formula; symmetry; system; functional; result
UB2C; #166; substitutional N impurity at the C site, 1-in-6 replacement; LDA; "electronic density of states near the Fermi level (within about 0.4 eV) 1.050 states/eV per atom; electron spin polarization in an energy window around EF 21.04 %; total magnetization of the cell 7.526 Bohr magnetons; highest spin magnetic moment among all atomic sites 1.267 Bohr magnetons"
NiAs-type AlAs; #194; substitutional Hg impurity at the Al site, 1-in-18 replacement; PBEsol; electronic density of states near the Fermi level (within about 0.4 eV) 0.241 states/eV per atom
In3AuBa; #107; -; r2SCAN; electronic density of states near the Fermi level (within about 0.4 eV) 0.395 states/eV per atom
Ti2HfNb2C5; R3m; W substituting for Nb (site 2 of 2), 1 in 8; PBEsol; electronic density of states near the Fermi level (within about 0.4 eV) 0.286 states/eV per atom
Sc4CP2; #55; -; PBEsol; "electronic density of states near the Fermi level (within about 0.4 eV) 0.628 states/eV per atom; arithmetic mean of the Voigt and Reuss shear moduli 65.23 GPa; Hill-averaged Young's modulus 163.1 GPa; Voigt-Reuss-Hill Poisson ratio ν_VRH 0.250; longitudinal sound speed in the polycrystalline material 7.517 km s⁻¹; S-wave velocity of the polycrystalline material 4.339 km s⁻¹"
AgRuY2C; #123; substitutional S impurity at the C site, 1-in-6 replacement; r2SCAN+SOC; electronic density of states near the Fermi level (within about 0.4 eV) 0.408 states/eV per atom
SnNiMg14; #38; neutral missing Mg atom (site 2 of 7), 32-atom simulation cell; r2SCAN; electronic density of states near the Fermi level (within about 0.4 eV) 0.375 states/eV per atom
ordered Ge2.5Si4.5C; #25; neutral missing Si atom (site 6 of 6), 32-atom simulation cell; r2SCAN; electronic density of states near the Fermi level (within about 0.4 eV) 0.165 states/eV per atom
PdIrLaAs2; #129; substitutional Sr impurity at the La site, 1-in-8 replacement; optB88-vdW; electronic density of states near the Fermi level (within about 0.4 eV) 0.476 states/eV per atom
5H-AlCaSi; #187; substitutional As impurity at the Si site (site 3 of 3), 1-in-20 replacement; LDA; electronic density of states near the Fermi level (within about 0.4 eV) 0.343 states/eV per atom
AlB5P4As2; #156; neutral missing As atom (3-fold site), 36-atom simulation cell; PBEsol; electronic density of states near the Fermi level (within about 0.4 eV) 0.126 states/eV per atom
Ga3Y10Sb3; #189; neutral interstitial H, 32-atom simulation cell; r2SCAN; electronic density of states near the Fermi level (within about 0.4 eV) 0.595 states/eV per atom
AuMgP; #156; -; PBEsol+D3(BJ); electronic density of states near the Fermi level (within about 0.4 eV) 0.208 states/eV per atom
Y2BaS3; #164; substitutional Sc impurity at the Y site, 1-in-8 replacement; HISS; electronic density of states near the Fermi level (within about 0.4 eV) 0.328 states/eV per atom
IrNb; #123; substitutional Cd impurity at the Nb site, 1-in-16 replacement; LDA; electronic density of states near the Fermi level (within about 0.4 eV) 0.816 states/eV per atom
GaCa4P; #123; -; HSE06; "electronic density of states near the Fermi level (within about 0.4 eV) 0.302 states/eV per atom; arithmetic mean of the Voigt and Reuss shear moduli 22.21 GPa; Hill-averaged Young's modulus 55.10 GPa; single-crystal elastic constant C11 63.85 GPa; single-crystal elastic constant C12 33.49 GPa; single-crystal elastic constant C13 10.50 GPa"